DFT results

1. CsK₄CuO₂Se [P4/mmm, no. 123], nitrogen dopant on an oxygen site, substitution level 1/8: LDA cell spin magnetic moment 1 μB, maximum atom-resolved spin moment 0.633 μB